Relaxed structures from a DFT study of interstitial O near the interface of SiO2 on the polar faces of 4H-SiC

They can include metastable forms and reference structures, such as a clean host or a free molecule. Learned potentials proposed many of the starting structures, and made any amorphous part.

A periodic cell (C182H16O127Si240, charge +2), relaxed in HSE06:
565
Lattice="10.6704 11.089 0 -11.524 11.089 0 -0.8096 0.6209 25.9901" pbc="T T T"
C 4.089 4.604 0.461
C 3.637 15.714 0.513
C 3.179 7.613 0.611
C -6.575 12.708 0.64
C 2.746 18.706 0.631
C 0.981 5.287 0.702
C -4.939 6.853 0.711
C 6.164 6.853 0.696
C -2.816 9.02 0.709
C 8.279 9.025 0.705
C -3.548 12.122 0.733
C 7.542 12.128 0.741
C 4.513 12.714 0.66
C 0.549 16.382 0.727
C 1.895 2.372 0.763
C -1.079 3.045 0.799
C -1.913 6.056 0.81
C 0.187 8.284 0.806
C -5.783 9.805 0.784
C 5.312 9.81 0.788
C -8.772 10.554 0.763
C 2.328 10.555 0.764
C -0.664 11.193 0.776
C 10.43 11.197 0.773
C 1.469 13.462 0.771
C -1.498 14.129 0.796
C -4.472 14.962 0.769
C 6.609 14.971 0.791
C -2.331 17.148 0.806
C -0.239 19.373 0.809
Si 2.788 5.815 1.082
Si -7.879 13.965 1.211
Si 3.208 13.981 1.24
Si 2.33 16.934 1.174
Si -3.245 7.314 1.349
Si -6.219 8.076 1.333
Si 4.887 8.077 1.32
Si 1.906 8.818 1.308
Si -4.057 10.317 1.271
Si 7.042 10.32 1.273
Si -4.914 13.251 1.344
Si -5.767 16.2 1.266
Si 5.31 16.21 1.298
Si -3.661 18.403 1.344
Si 1.473 19.9 1.344
Si 0.612 3.567 1.379
Si -2.357 4.307 1.395
Si -0.227 6.574 1.407
Si -1.115 9.496 1.378
Si -7.054 11.031 1.356
Si 4.044 11.037 1.368
Si -10.059 11.74 1.382
Si 1.038 11.746 1.384
Si 6.174 13.256 1.359
Si 0.189 14.662 1.39
Si -2.772 15.398 1.387
Si -0.646 17.667 1.438
Si -1.537 20.582 1.378
Si -1.882 12.447 1.502
Si 9.212 12.445 1.503
C 2.816 5.777 3.022
C -7.881 13.96 3.145
C 2.328 16.926 3.128
C -3.214 7.31 3.236
C -6.216 8.063 3.218
C 4.883 8.063 3.217
C 1.912 8.782 3.233
C -4.057 10.303 3.193
C 7.038 10.307 3.195
C -7.053 11.022 3.237
C -4.916 13.226 3.232
C 6.171 13.234 3.246
C 3.199 13.979 3.17
C -5.769 16.177 3.174
C 5.304 16.194 3.201
C -3.642 18.402 3.23
C 1.482 19.888 3.233
C 0.628 3.603 3.267
C -2.352 4.356 3.272
C -0.197 6.567 3.297
C -1.094 9.516 3.269
C 4.036 11.023 3.252
C 1.05 11.744 3.267
C -10.05 11.75 3.263
C -1.913 12.469 3.337
C 9.18 12.472 3.338
C 0.202 14.69 3.268
C -2.774 15.436 3.26
C -0.643 17.655 3.291
C -1.521 20.606 3.26
Si 1.566 7.003 3.538
Si 2.365 4.078 3.777
Si 4.497 6.318 3.778
Si -4.509 8.567 3.833
Si 6.603 8.567 3.831
Si -8.329 12.245 3.846
Si -6.195 14.457 3.828
Si 4.885 14.471 3.848
Si 1.92 15.211 3.825
Si -4.064 16.674 3.841
Si 4.022 17.424 3.825
Si 0.215 1.883 3.92
Si -0.644 4.834 3.891
Si -3.661 5.589 3.856
Si -1.522 7.809 3.885
Si -7.489 9.297 3.863
Si 3.614 9.296 3.866
Si 0.613 10.024 3.877
Si 8.73 10.744 3.9
Si -2.375 10.751 3.901
Si -5.348 11.508 3.858
Si 5.749 11.511 3.864
Si 2.763 12.265 3.861
Si -0.211 12.983 3.922
Si -3.216 13.716 3.887
Si 7.875 13.715 3.892
Si -1.068 15.929 3.891
Si 1.074 18.156 3.852
Si -1.936 18.889 3.885
Si 0.194 21.107 3.879
O 1.918 6.686 5.275
C 2.371 4.061 5.706
C -3.662 5.595 5.75
C 4.527 6.317 5.699
C -4.534 8.574 5.734
C 6.585 8.564 5.731
C -8.336 12.235 5.75
C -6.197 14.456 5.733
C 4.886 14.467 5.748
C 1.92 15.215 5.736
C -4.052 16.681 5.734
C 4.023 17.429 5.729
C 1.066 18.163 5.747
C 0.202 1.903 5.793
C -0.651 4.866 5.779
C -1.593 7.848 5.773
C -7.498 9.298 5.757
C 3.586 9.292 5.773
C 0.578 10.088 5.779
C -2.39 10.768 5.782
C 8.722 10.755 5.779
C -5.358 11.502 5.751
C 5.742 11.502 5.757
C 2.756 12.264 5.766
C -0.234 13.005 5.797
C -3.224 13.723 5.768
C 7.87 13.719 5.772
C -1.073 15.943 5.768
C -1.94 18.899 5.767
C 0.19 21.119 5.772
C 1.145 7.399 6.08
Si 0.644 3.622 6.386
Si -2.391 4.351 6.38
Si 2.995 5.626 6.383
Si -3.3 7.334 6.375
Si -6.232 8.064 6.375
Si 4.893 8.063 6.377
Si -1.125 9.563 6.419
Si -4.096 10.28 6.401
Si 7.017 10.277 6.399
Si -7.058 11.009 6.39
Si 4.044 11.043 6.402
Si -10.043 11.751 6.402
Si 1.048 11.815 6.42
Si -1.95 12.495 6.391
Si 9.151 12.481 6.388
Si -4.927 13.215 6.376
Si 6.156 13.227 6.383
Si -7.879 13.921 6.382
Si 3.188 13.989 6.395
Si 0.217 14.733 6.386
Si -2.778 15.447 6.372
Si -5.728 16.171 6.353
Si 5.291 16.197 6.366
Si 2.333 16.935 6.386
Si -0.642 17.672 6.371
Si -3.653 18.418 6.359
Si 1.475 19.886 6.39
Si -1.514 20.621 6.399
Si -0.461 6.574 6.481
Si 1.905 9.031 6.527
C 2.732 5.874 8.213
C -3.256 7.339 8.246
C -2.793 15.451 8.246
C -5.794 16.203 8.231
C 5.293 16.205 8.247
C -0.642 17.677 8.244
C -3.665 18.426 8.231
C 0.644 3.634 8.252
C -2.374 4.362 8.254
C -0.252 6.596 8.315
C -6.221 8.069 8.267
C 4.884 8.068 8.26
C -9.195 8.802 8.277
C -1.099 9.548 8.293
C -4.091 10.285 8.289
C 7.011 10.283 8.286
C -7.066 11.023 8.284
C 4.032 11.03 8.295
C -10.047 11.763 8.287
C 1.048 11.778 8.304
C -1.951 12.487 8.259
C 9.148 12.484 8.255
C -4.944 13.216 8.255
C 6.152 13.218 8.261
C -7.91 13.974 8.274
C 3.185 13.98 8.291
C 0.216 14.727 8.26
C 2.328 16.936 8.281
C -1.516 20.629 8.28
C 1.896 8.849 8.364
Si -4.526 14.944 8.837
Si 6.553 14.948 8.844
Si -2.361 17.209 8.825
Si -1.064 3.105 8.853
Si 1.034 5.343 8.91
Si -1.989 6.111 8.868
Si -4.954 6.836 8.902
Si -7.917 7.571 8.922
Si 3.195 7.591 8.919
Si 0.171 8.331 8.947
Si -2.819 9.054 8.919
Si -5.796 9.786 8.929
Si 5.311 9.794 8.93
Si -8.769 10.524 8.917
Si -11.764 11.268 8.909
Si -0.671 11.285 8.924
Si -3.652 12.011 8.923
Si 7.446 12.011 8.921
Si -6.638 12.737 8.944
Si -9.615 13.487 8.925
Si 1.48 13.511 8.939
Si -1.484 14.202 8.855
Si -7.477 15.688 8.909
Si 3.6 15.704 8.926
Si 0.622 16.445 8.917
Si -5.355 17.924 8.888
Si -0.232 19.395 8.903
Si -3.228 20.139 8.905
Si 2.337 10.578 8.971
Si 4.457 12.754 8.952
C -1.047 3.099 10.707
C -1.95 6.125 10.697
C -1.474 14.187 10.71
C -4.545 14.941 10.68
C 6.551 14.941 10.688
C -2.365 17.215 10.668
C 1.05 5.352 10.808
C -4.94 6.836 10.791
C -7.91 7.573 10.822
C 3.186 7.573 10.812
C 0.184 8.306 10.813
C -2.809 9.051 10.805
C -5.793 9.789 10.827
C 5.304 9.79 10.826
C -8.773 10.529 10.8
C 2.326 10.545 10.835
C -11.769 11.28 10.795
C -0.672 11.283 10.808
C -3.649 12.017 10.827
C 7.448 12.017 10.825
C -9.62 13.504 10.821
C 1.477 13.509 10.838
C -7.496 15.71 10.803
C 3.607 15.704 10.827
C 0.621 16.438 10.821
C -5.362 17.925 10.777
C -0.237 19.389 10.788
C -3.232 20.139 10.793
C -6.648 12.745 10.864
C 4.451 12.747 10.874
Si -2.374 4.35 11.104
Si -2.794 15.45 11.093
Si -5.333 5.098 11.398
Si -0.265 6.566 11.411
Si -3.231 7.308 11.407
Si -9.206 8.804 11.421
Si 1.893 8.811 11.433
Si -1.096 9.556 11.415
Si -4.086 10.288 11.449
Si 7.019 10.285 11.444
Si -10.056 11.767 11.407
Si 1.037 11.782 11.429
Si -5.754 16.189 11.383
Si -0.689 17.656 11.399
Si -3.643 18.393 11.387
Si -1.514 20.636 11.396
Si -1.513 1.428 11.459
Si 0.6 3.625 11.457
Si 2.759 5.851 11.454
Si -6.205 8.067 11.473
Si 4.9 8.066 11.466
Si -7.081 11.003 11.484
Si 4.026 11.01 11.501
Si -1.943 12.524 11.465
Si -4.922 13.259 11.454
Si 6.176 13.258 11.461
Si -7.929 13.994 11.496
Si 3.171 13.999 11.513
Si 0.171 14.721 11.467
Si 2.332 16.939 11.46
C -2.362 4.34 12.823
C -2.79 15.431 12.813
C -5.283 5.085 13.271
C 2.78 5.864 13.348
C -0.289 6.535 13.301
C -3.203 7.273 13.291
C -9.225 8.801 13.29
C 1.875 8.802 13.297
C -1.087 9.565 13.274
C -4.083 10.286 13.332
C 7.016 10.285 13.326
C -10.052 11.773 13.258
C 1.043 11.776 13.276
C -5.714 16.174 13.255
C -0.718 17.625 13.295
C -3.629 18.362 13.276
C -1.512 20.652 13.26
C -1.518 1.456 13.428
C 0.56 3.631 13.401
C -6.183 8.061 13.408
C 4.914 8.059 13.399
C -7.083 10.986 13.4
C 4.018 10.986 13.413
C -1.947 12.548 13.435
C -4.909 13.272 13.378
C 6.191 13.271 13.386
C 0.13 14.722 13.413
C 2.353 16.953 13.36
C -7.947 14.018 13.45
C 3.151 14.017 13.467
Si -0.907 4.794 13.85
Si -3.465 5.438 13.799
Si -1.338 15.889 13.846
Si -3.892 16.53 13.787
Si -1.933 18.908 13.843
Si -2.745 2.882 13.882
Si -6.547 6.303 13.927
Si 4.552 6.302 13.917
Si 1.418 7.076 13.898
Si -1.508 7.819 13.854
Si -10.484 10.052 13.881
Si 0.613 10.054 13.893
Si -2.376 10.782 13.94
Si 8.726 10.777 13.93
Si -3.176 13.977 13.876
Si 0.988 18.167 13.897
Si 0.222 1.877 13.991
Si 2.241 4.202 14.037
Si -4.44 8.533 13.969
Si 6.661 8.531 13.958
Si -7.549 9.22 14.037
Si 3.554 9.22 14.041
Si -5.362 11.525 13.969
Si 5.742 11.523 13.975
Si -8.368 12.242 13.958
Si 2.73 12.244 13.973
Si -0.209 12.971 14.004
Si -6.181 14.509 13.955
Si 4.918 14.509 13.968
Si 1.813 15.293 14.049
C -2.379 4.408 15.137
C -2.816 15.504 15.13
H 1.263 7.142 15.344
H 0.824 18.239 15.343
O 4.791 6.163 15.54
O -1.562 7.948 15.479
O -10.432 10.224 15.521
O 0.667 10.22 15.533
O -1.991 19.036 15.47
O 0.426 1.666 15.646
O 1.983 4.495 15.645
O -6.304 6.165 15.55
O -4.108 8.566 15.594
O 6.988 8.564 15.584
O -7.781 8.942 15.648
O -2.368 10.516 15.565
O 8.731 10.513 15.556
O -5.468 11.541 15.58
O 5.637 11.535 15.587
O -8.578 12.128 15.585
O 2.52 12.122 15.598
O -6.018 14.724 15.58
O 5.085 14.725 15.593
O 3.324 8.937 15.65
O -0.003 12.752 15.659
O 1.554 15.58 15.659
Si -2.613 9.007 16.135
Si -3.041 20.093 16.126
H -2.395 4.448 16.222
Si -9.999 11.64 16.217
Si 1.097 11.638 16.228
H -2.836 15.546 16.215
Si -6.346 16.006 16.515
Si 4.753 16.008 16.524
H -0.701 1.78 17.092
Si 2.39 5.138 17.088
O 2.435 6.752 17.082
Si -8.028 8.249 17.112
Si 3.073 8.246 17.116
Si -5.307 11.838 17.147
H -1.126 12.864 17.096
Si 1.964 16.229 17.098
O 2.007 17.843 17.082
Si 5.792 11.839 17.153
O -4.078 12.866 17.322
O 7.023 12.864 17.326
O -7.656 15.66 17.39
O 3.443 15.663 17.4
O -5.263 16.367 17.647
O -4.835 5.281 17.657
O -2.347 8.946 17.698
O -6.641 12.542 17.748
O 4.458 12.55 17.748
O -2.778 20.033 17.69
O -6.569 8.189 17.786
O 4.53 8.187 17.793
O -9.878 11.496 17.814
O 1.219 11.495 17.825
O -1.082 1.551 17.948
O -5.027 10.402 17.852
O 6.064 10.404 17.863
O -1.512 12.633 17.948
O -9.024 9.101 18.058
O 2.078 9.1 18.06
O 1.495 4.585 18.313
O 1.074 15.682 18.329
Si -2.921 13.247 18.384
Si 8.178 13.248 18.386
O -2.388 3.781 18.509
O -2.813 14.868 18.505
Si -5.525 9.07 18.631
Si 5.572 9.069 18.641
O -2.155 6.48 18.712
O -2.583 17.568 18.706
Si -2.715 7.985 18.94
Si -9.626 10.323 18.933
Si 1.474 10.319 18.939
Si -3.14 19.074 18.935
O -4.325 8.071 19.04
O -4.75 19.16 19.044
Si -6.98 13.305 19.141
Si 4.119 13.308 19.144
Si -5.655 16.127 19.244
Si -5.228 5.04 19.253
O -8.542 13.691 19.26
O 2.557 13.694 19.269
O -6.054 14.575 19.406
O 5.046 14.576 19.415
Si -2.409 5.073 19.486
Si -2.836 16.161 19.481
Si 1.877 3.705 19.634
Si 1.454 14.798 19.648
H -6.276 5.938 19.726
O 0.066 10.01 19.653
H -6.704 17.026 19.715
O -0.364 21.111 19.651
O -3.353 12.548 19.778
O 7.747 12.55 19.781
O -6.242 9.563 19.975
O 4.856 9.558 19.988
O -3.883 5.228 20.135
O -4.311 16.315 20.127
O 0.524 3.005 20.179
O -8.593 10.66 20.156
O 2.505 10.657 20.162
O 0.099 14.097 20.187
O -2.057 8.593 20.269
O -6.577 12.259 20.295
O 4.524 12.255 20.29
O -2.477 19.68 20.262
O -1.318 4.849 20.649
O -1.746 15.94 20.645
Si -7.045 10.766 20.663
Si 4.054 10.766 20.668
Si -1.008 9.686 20.812
Si -1.434 20.776 20.811
O 2.434 4.654 20.855
O 2.011 15.738 20.876
Si -0.514 3.594 21.284
O -1.842 10.978 21.311
O 9.247 10.972 21.314
Si -2.845 12.251 21.274
Si 8.251 12.25 21.278
Si -0.944 14.687 21.287
O -1.551 2.455 21.739
O -1.983 13.548 21.736
O 1.063 6.693 21.757
O 0.64 17.784 21.763
O -0.237 9.01 22.07
O -0.662 20.1 22.067
Si 1.661 5.237 22.156
O -6.575 10.665 22.212
O 4.519 10.678 22.22
O -4.165 12.011 22.204
O 6.928 12.023 22.209
Si 1.23 16.328 22.172
O 0.419 4.215 22.479
O -0.016 15.307 22.485
Si 0.2 7.63 22.75
Si -0.223 18.722 22.755
Si -5.463 11.505 23.05
Si 5.629 11.522 23.058
O -1.119 6.787 23.216
O -1.54 17.876 23.219
O 2.555 5.482 23.487
O 2.109 16.573 23.513
O -6.284 12.627 23.844
O 4.805 12.647 23.848
O 1.153 7.912 24.041
O 0.724 19.007 24.047
O -2.281 4.459 24.126
O -2.684 15.544 24.127
O -7.366 14.768 24.205
O 3.707 14.784 24.248
O -1.334 2.033 24.338
O -6.017 5.986 24.328
O -7.155 8.182 24.285
O -4.407 8.227 24.309
O 3.947 8.176 24.267
O -8.706 10.114 24.348
O 2.395 10.117 24.339
O -4.921 10.63 24.287
O 6.169 10.646 24.296
O -11.091 11.25 24.347
O -1.748 13.114 24.336
O -6.422 17.077 24.3
O -4.832 19.332 24.293
O -2.373 10.364 24.361
O 0.009 11.234 24.353
O -8.89 12.671 24.377
O 2.205 12.674 24.385
O -2.805 21.466 24.354
Si -1.506 5.866 24.472
Si -1.92 16.96 24.482
Si -7.811 16.241 24.567
Si 3.255 16.256 24.61
Si 2.453 8.56 24.745
Si -7.427 13.277 24.741
Si -5.776 7.507 24.83
Si 5.333 7.509 24.812
Si -8.653 8.558 24.768
Si -3.774 9.661 24.839
Si 7.322 9.674 24.837
Si 3.664 13.287 24.759
Si -9.59 11.32 24.908
Si 1.51 11.32 24.905
Si -1.457 11.621 24.898
Si 9.639 11.628 24.897
Si -2.302 3.116 25.061
Si -2.712 14.202 25.059
O -0.101 5.634 25.293
O -0.517 16.743 25.31
O -2.516 6.768 25.375
O -4.057 13.215 25.352
O 7.023 13.227 25.359
O -2.956 17.848 25.368
H 0.995 2.999 25.659
H -0.651 8.865 25.701
H -6.62 10.435 25.681
H 4.474 10.448 25.685
H 0.578 14.092 25.666
H -5.244 15.564 25.665
H 5.829 15.579 25.687
H -1.068 19.948 25.705
